Simulation summary

formula  space group  system  functional  remark  result
FePd2O6  P-31m  sheet, 2 layers  PBEsol+SOC  -  maximum atom-resolved spin moment 1.785 Bohr magnetons; largest magnitude of the atomic orbital moment μL 0.122 Bohr magnetons
LuScS2Br2  -  two-dimensional (2D) nanosheet  r2SCAN+D3(BJ)  doubtful  ionisation energy 7.07 eV
CsKRb2Ca4As4  I4mm  -  PET-OMAD-S (machine-learned potential)  -  bulk modulus K 22 GPa
NaLi2Au3C6  R32  -  GGA-PBEsol  doubtful  c 15.45 angstrom